Simulation summary

Crystal & Space group & Case & Method & Remark & Result \\
\hline
hafnium tin oxide HfSn$_{3}$O$_{8}$ & C2/m & - & AM05 & doubtful: it includes the strain energy of another functional's geometry & heat of formation -2.2 eV per atom \\
lanthanum lutetium copper oxide LaLuCu$_{2}$O$_{6}$ & R32 & at 12 GPa & r²SCAN & - & mean atomic volume 10 Å^3/atom \\
vanadium platinum sulfide VPt$_{2}$S$_{6}$ & R$\bar{3}$ & ferromagnetic & r²SCAN+rVV10 & - & near-Fermi-level density of states (DOS, window half-width ≈ 0.4 eV) 0.433 states/eV per atom; degree of spin polarisation around E$_{F}$ 66.10 %; highest spin magnetic moment among all atomic sites 1.347 μ_B \\
Co-Pt-Pd compound CoPt$_{12}$Pd$_{3}$ & P4/mmm & - & EAM (force field) & without LO-TO splitting & maximum zone-center phonon frequency (no LO-TO splitting) 202 1/cm \\
Ni-Pd-Al compound NiPd$_{7}$Al$_{8}$ & Cm & - & r²SCAN & - & mean atomic volume 15 Å^3/atom \\
Ba1 H1 Li2 P1 & Cmcm & - & r²SCAN & - & CBM effective mass 0.43 m_e \\
Ta-Pd compound TaPd$_{7}$ & Fm$\bar{3}$m & - & PET-OMat-S (machine-learned potential) & - & mean atomic volume 15 Å^3/atom \\
uranium silver silicide UAg$_{2}$Si$_{2}$ & I4/mmm & - & PBEsol & - & elastic stiffness c13 100.7 GPa; elastic stiffness c33 191.6 GPa; elastic stiffness c44 59.24 GPa; highest spin magnetic moment among all atomic sites 2.138 μ_B; Poisson's ratio ν$_{H}$ in the Hill approximation 0.303; polycrystalline longitudinal sound velocity 4.573 km/s \\
F & R$\bar{3}$m & at 6 GPa & SevenNet-0+D3(BJ) (machine-learned potential) & doubtful: it relaxed to a cell whose proportions differ from the given one's by over 8% & mean atomic volume 13 Å^3/atom \\
ordered Sc$_{0.2}$Al$_{0.4}$Ga$_{0.4}$N & I$\bar{4}$m2 & under biaxial strain of -1% in the (001) plane & r²SCAN & - & mean atomic volume 11 Å^3/atom \\
Hf-Zr-Ti-Sn compound Hf$_{2}$ZrTi$_{3}$Sn$_{3}$ & Amm2 & - & r²SCAN+SOC & - & heat of formation -0.4 eV per atom \\
Li-Nb-Ir-Al compound LiNbIrAl & P$\bar{4}$2m & - & WC & doubtful: it includes the strain energy of another functional's geometry & heat of formation -0.5 eV per atom \\